compound  method  remark  result
In0.3125Ga0.6875As/In0.3125Al0.5Ga0.1875As on In0.25Ga0.75As(001)  HSE06+SOC  -  conduction band offset ΔEc (positive if lower in In₀.₃₁₂₅Ga₀.₆₈₇₅As) 0.525 eV; valence band offset ΔEv (positive if lower in In₀.₃₁₂₅Al₀.₅Ga₀.₁₈₇₅As) 0.269 eV; calculated energy gap of In₀.₃₁₂₅Ga₀.₆₈₇₅As 0.809 eV; calculated energy gap of In₀.₃₁₂₅Al₀.₅Ga₀.₁₈₇₅As 1.60 eV
LaAlₓLu₁₋ₓO₃ (x = 0.25)/KNbₓSb₁₋ₓO₃ (x = 0.5) heterojunction, pseudomorphic on KNb₀.₅Sb₀.₅O₃(001)  a dielectric-dependent hybrid+SOC  this method failed a lab check: barrier for electrons  conduction band offset ΔEc (positive if lower in LaAl₀.₂₅Lu₀.₇₅O₃) -2.67 eV
Al3Ca on amorphous HfSiO4  DFT (r2SCAN)  a learned potential made the glass  work function of the metal surface exposed by separating the interface 2.81 eV; W_sep (unrelaxed) 1.55 J/m2
Pm-3m BaZrO₃(110) on top of Imma Zn₂SnO₄(010) [spinel (110)]  r²SCAN+rVV10  -  work of separation 2.16 J/m2; shortest interatomic distance across the interface 1.95 Å; interfacial dipole shift -0.310 eV